| Formula | Symmetry | System | Theory | Remark | Result |
|---|---|---|---|---|---|
| ScF3(100) at its fivefold site | - | top Sc atom (originally bonded to 5 F) carrying 2 OH (the surface has 2 F fewer), surface unit cell of 1.62 nm² | r²SCAN+rVV10 | includes a rearrangement of the surface | Bader charge of the Sc atom 2.25 e; total Bader charge of the ligands -1.33 e; outward displacement of the Sc atom 0.02 Å; length of the Sc atom's shortest bond to the surface 2.01 Å; number of the Sc atom's remaining bonds to the surface 4 |
| monoclinic Al7InN8 | Cm | Sc_In, alloy with ordered site occupancies | DFT (r2SCAN) | - | Bader charge of the Sc atom (defect charge 0) 1.87 e |
| HZO (HfZrO4) | P-1 | Sc_Hf, alloy with ordered site occupancies | DFT (r2SCAN) | - | Bader charge of the Sc atom (defect charge +1) 2.11 e; Bader charge of the Sc atom (defect charge -1) 2.12 e |